Simulation summary

hafnium zirconate (HfZrO₄) (Pc, No. 7), Rh(Hf), spin magnetic moments of 1 and 0 μB in charge states -2 and -3, respectively, metastable in charge state -2; DFT (r2SCAN) (remark: the host also self-traps holes; such energies were too low in their lab check); E_em for hole capture at q = -3 (vertical, if radiative) 1.70 eV; vertical hole photoionization energy of the defect in charge state -2 3.93 eV
OH-covered a-SiO₂ with 4.1 OH nm⁻², reaction O-H* + O-PCl2* → (O)2PCl* + HCl (later ligand exchange; following O-H* + PCl3 → O-PCl2* + HCl; the grafted P is bonded to one O of the surface), slab model with a 1.45 nm² lateral cell; RPBE//r²SCAN+rVV10 (remark: not checked against measurements; one patch of a glass that a learned potential made); E_rxn to fully separated products -0.12 eV; best-site reaction energy, products separated 0.09 eV; reaction energy with products still adsorbed -0.18 eV; desorption energy of the gaseous product 0.06 eV
In_i in amorphous Ir₄₅Ta₅₅, inserted into the largest voids, then relaxed, average over sites; DFT (r2SCAN) (remark: this method missed its lab check; a learned potential made the glass; single hops understate the barrier to diffusion); min E_m (single hop) 1.65 eV
surface reaction MoO₂I₂_ads → MoO₂I_ads + I_ads on Mo(321) with 5.4 × 10¹⁴ cm⁻² of preadsorbed Si, slab area 1.11 × 10⁻¹⁴ cm² per cell; rev-vdW-DF2 (remark: this method missed its lab check on clean surfaces' barriers; it may split as it lands); activation barrier relative to the adsorbed reactant 0.27 eV
bond scission step AlCl₃* → AlCl₂* + Cl* on the Al/Sc-terminated (111) facet of Al₃Sc at an initial coverage of 5.2 I* per nm², slab area 1.16 × 10⁻¹⁴ cm² per cell; rev-vdW-DF2 (remark: this method missed its lab check on clean surfaces' barriers; the saddle has no imaginary mode on a rigid slab; the layer rearranges into a higher form than its reference, and a lower one may exist; any barrier to entering the layer is left out); E_a,app (from the gas-phase reactant) -0.64 eV
Al₇BN₈ (Cm, No. 8), W(B), ordered alloy; DFT (r2SCAN) (remark: this charge state isn't settled); W–N nearest-neighbour bond length for charge 0 2.06 Å; W dopant offset from the lattice site at q = 0 0.29 Å
W diffusion along the coincidence interface of Ru(0001) with N-terminated wurtzite AlN(000-1), 4:3 coincidence cell, rotation angle 30°, AlN strained by 0.5% and 0.5%; DFT (PBEsol) (remark: the same calculation in r2SCAN missed its lab check; an idealized interface); migration energy of the W–vacancy pair on Ru sites along [21̄1̄0] 2.47 eV; migration energy of the W–vacancy pair on Ru sites along [011̄0] 2.47 eV
an extra Sr atom in hydrogenated amorphous silicon, with 10% H, charge +2, mean over cells' lowest sites; DFT (r2SCAN) (remark: this method missed its lab check; a learned potential made the glass); shortest interatomic distance from Sr 2.44 Å
bulk InAs (F-43m) in which 1.56% of the indium sites are occupied by thallium (impurity density 2.8×10²⁰ cm⁻³), neutral dopants in a periodic supercell, undoped r2SCAN+rVV10 lattice parameters; DFT (r2SCAN) (remark: not checked against measurements); mean lattice strain Δa/a on cell relaxation 0.038 %; Δa/a per unit doping concentration 1.36 Å^3; calculated strain-only band gap change ΔE_g on doping -0.006 eV
palladium cluster (n = 5) on a bare TaN(100) substrate in the distorted cubic phase, lowest-energy isomer identified, without surface reaction; r²SCAN+rVV10 (remark: this method missed its lab check; rests on an intact structure that is metastable against reacting with the surface; the slab's magnetism may be an artefact; a soft, vacancy-free slab, unlike the real crystal); −E_form per atom of the adsorbed cluster, relative to isolated adatoms (positive = stable) 0.63 eV; detachment energy of one atom to an isolated adatom 1.14 eV; cohesive energy per atom of the adsorbed cluster, including its bonding to the surface, vs. free atoms (positive = bound) 3.96 eV; energy cost of dividing into two surface-bound clusters with 3 and 2 atoms 1.56 eV
reactant complex of the gas-phase abstraction Sc(MeCp)3 + OH → Sc(cyclo[C(CH2)CHCHCHCH])(MeCp)2 + H2O, multiplicity: doublet; PW6B95-D3(BJ)//ωB97X-D3(BJ) (remark: not checked against measurements); enthalpy minus the summed enthalpies of the isolated reactants, all at 298 K -230.0 kJ mol⁻¹
the aqueous cleavage of the Si-O bond of SiF3-OSiH3 (a cluster model of SiO2) by NH2OH (by its O), 3 further explicit waters, etchant at 1 mol/L, associative path; DLPNO-CCSD(T)/CBS//B3LYP-D4 plus ωB97M-V/SMD solvation (remark: this method missed its lab check); Gibbs free energy of association of the separated reactants into the reactant complex at 25 °C 28.2 kJ mol⁻¹; G_rel of the 1st TS (forming Si–O bond, 25 °C, zero at separated reactants) 32.7 kJ mol⁻¹; free-energy difference at 25 °C (first intermediate, an adduct, minus separated reactants) 27.1 kJ mol⁻¹; G(TS2) − G(separated reactants) for H transfer at 25 °C 38.6 kJ mol⁻¹; Gibbs free energy of the second intermediate (adduct) relative to the separated reactants at 25 °C -12.0 kJ mol⁻¹; free energy of the Si–O bond-forming transition state TS3 relative to the isolated reactants at 25 °C 6.4 kJ mol⁻¹
monoclinic HfO2(001) on amorphous SiO2, O atom (bonded to 1 O at 1.44 Å and 2 Hf at 2.05 to 2.65 Å; 3.1 Å from the defect's centre; 0.3 Å into the monoclinic HfO2 from the interface) at Y on Hf's site (charge +1; 1.0 Å into the monoclinic HfO2 from the interface) in a stack; r²SCAN ΔSCF on HSE06 geometries (remark: atoms' shifts narrowly missed their lab check; one small model of the interface; a final state kept from drawing electrons into an empty level); O 1s core-level shift (CLS) referenced to the same atom in the defect-free cell 3.43 eV
amorphous In-Ga-Zn oxide (In:Ga:Zn = 10:1:1), O atom (bonded to 2 In and 1 Ga; 3.84 Å from the defect) at an O vacancy holding one H (charge -1; as H on metal; the missing O was bonded to 4 In; nearest metals In at 2.0 Å, In at 2.4 Å, Zn at 2.6 Å, In at 2.8 Å and In at 2.8 Å); DFT (r2SCAN) (remark: such values missed their lab check; a learned potential made the glass; it may ionize in a larger cell; metals trap two of the electrons, and in HSE06 such forms are almost never as stable as charge +1; includes a lasting rearrangement of the glass); ¹⁷O quadrupole coupling constant (C_Q) 5.20 MHz; electric field gradient asymmetry parameter 0.44
WSe₂ multilayer of 6 layers stacked AbA/CaC/BcB/CaC/AbA/BcB from the bottom up, stacking order: bottom → top, anions: uppercase; DFT (LDA) (remark: not checked against measurements; the LDA lacks long-range dispersion); binding energy per interface between layers 12.44 meV Å⁻²
elementary step *H₂O₂ → 2 *OH on Ir(111) in the presence of 2.9 preadsorbed CH₂CHCH₂ species per nm², slab area 1.03 × 10⁻¹⁴ cm² per cell; harmonic transition-state theory on rev-vdW-DF2 (remark: this method missed its lab check on clean surfaces' barriers); log10(k_f/s⁻¹) at 200 °C 12.3; log10(k_f/s⁻¹) at 300 °C 12.3; log10(k_f/s⁻¹) at 400 °C 12.4; log10 of the site-normalized backward rate constant in s⁻¹ at unit coverages, 300 °C -9.5
amorphous In-Ga mixed oxide with a molar In-to-Ga ratio of 2:1, Ga atom (bonded to 4 O; 2.44 Å from the defect) at an O vacancy (charge +2; the missing O was bonded to 2 In and 1 Ga; nearest metals In at 2.0 Å, In at 2.1 Å, Ga at 2.4 Å, In at 2.9 Å and Ga at 3.4 Å); DFT (r2SCAN) (remark: such values missed their lab check; a learned potential made the glass; includes a lasting rearrangement of the glass); ⁷¹Ga quadrupole coupling C_Q (eQV_zz/h) 17.5 MHz; electric field gradient asymmetry parameter 0.76
Al₇GaN₈ (Cm, No. 8), Ce(Ga), ordered alloy; DD-RSH-CAM (remark: less sure for a partly filled d or f shell; not checked against measurements); trap level E_t − E_v (+1/0) 3.21 eV; trap depth E_c − E_t (+1/0) 2.78 eV
dissociation of adsorbed SiH₃N(CH₃)₂ into adsorbed N(CH₃)₂ and SiH₃ on the Co/Si-terminated CoSi(100) surface bearing 3.4 CH₂CHCH₂ per nm², slab area 1.17 × 10⁻¹⁴ cm² per cell; RPBE//rev-vdW-DF2 (remark: the layer rearranges into a higher form than its reference, and a lower one may exist; only an estimate, as no saddle converged); E_a,app (from the gas-phase reactant) 2.80 eV; change in apparent activation energy relative to the clean surface, both measured from the gas phase 2.55 eV
c-diindium trioxide, Au(In), In site with 6 O ligands, mean bond length 2.19 Å, net spin moment 1 μB when the charge is +1 and 0 μB when it is 0, metastable geometry at charge +1; DFT (r2SCAN) (remark: one charge is never the lowest (negative U); from an extrapolated curve; such barriers missed their lab check, and real ones can be far lower); electron capture barrier E_b (classical, CCD, initial charge state q = +1) 0.00 eV
amorphous Ga-Zn mixed oxide with a molar Ga-to-Zn ratio of 1:5, Ga atom (bonded to 4 O; 3.20 Å from the defect) at an O vacancy (charge +2; the missing O was bonded to 1 Ga and 3 Zn; nearest metals Zn at 2.2 Å, Zn at 2.4 Å, Zn at 2.8 Å, Ga at 2.9 Å and Ga at 3.1 Å); HSE06 on r²SCAN geometries (remark: such values missed their lab check; a learned potential made the glass; includes a lasting rearrangement of the glass); ⁷¹Ga quadrupole coupling C_Q (eQV_zz/h) 18.4 MHz
amorphous Ga-Zn mixed oxide with a molar Ga-to-Zn ratio of 5:1, O atom (bonded to 3 Ga; 2.32 Å from the defect) at an O vacancy (charge +2; the missing O was bonded to 4 Ga; nearest metals Ga at 2.0 Å, Ga at 2.1 Å, Ga at 2.3 Å, Ga at 2.4 Å and Ga at 3.6 Å); DFT (r2SCAN) (remark: not checked against measurements; a learned potential made the glass; without the cell's charged background, about 0.2 eV higher per unit of positive charge; with the core hole its sign may differ); O 1s BE shift (initial state only) vs. mean O BE of the defect-free film 0.64 eV; initial-state contribution to the O 1s binding energy shift, referenced to the same atom with no defect present 0.65 eV
amorphous In-Zn oxide (In:Zn = 5:1), In atom (with a share of the trapped electrons; neighbours O at 2.13, 2.19 and 2.36 Å; nearest metal Zn at 2.66 Å; 3.1 Å from the defect) at interstitial H (charge -1; as a hydroxyl; nearest metals Zn at 2.3 Å, Zn at 2.6 Å, In at 2.7 Å, In at 2.7 Å and In at 3.0 Å); r²SCAN ΔSCF (remark: not checked against measurements; a learned potential made the glass; it may ionize in a larger cell; metals trap two of the electrons, and in HSE06 such forms are almost never as stable as charge +1; includes a lasting rearrangement of the glass; without the cell's charged background, about 0.2 eV higher per unit of positive charge); In 3d core-level shift (CLS) from the mean In binding energy in the pristine film -0.25 eV
antipolar Pbca phase of HfO₂, on a (101) polar-phase template at +3% epitaxial strain, each phase in its own minimum-energy orientation; HSE06 on r²SCAN+rVV10 geometries (remark: not checked against measurements); highest occupied energy level vs. that of the ferroelectric Pca2_1 film, aligned on the anions -0.08 eV; E_CBM − E_CBM(polar Pca21 film), aligned at the anions -0.22 eV